Simulation summary

Br1 I1 Sr1 (P4/nmm) by DFT-PBEsol → volume 33.3 Å³ per atom
Br3 Cl1 Cs1 Ge1 Rb1 (I4mm) by DFT-PBEsol → hole mass (harmonic mean over directions) 0.137 m_e, shear modulus (Hill average) 7.44 GPa, Young's modulus (Hill average) 19.59 GPa, elastic constant C11 42.70 GPa, elastic constant C12 4.42 GPa, elastic constant C13 8.58 GPa
tin(II) sulfide (Cmc2_1), ε_biax = -4.5% in the (001) plane by r²SCAN+rVV10 → lattice constant a 3.801 Å, lattice constant b 10.96 Å, lattice constant c 4.605 Å, density 5.221 g/cm³, mean distance to the nearest neighbour 2.599 Å, shortest distance from S to its first shell of neighbours 2.599 Å [measured: unstrained SnS (Pnma): density 5.08 g/cm³ (288 to 298 K)]
Nb1 P2 Ta1 (Pmm2), ε_biax = +1.5% in the (010) plane by DFT-HSE06 → calculated band gap 0.00 eV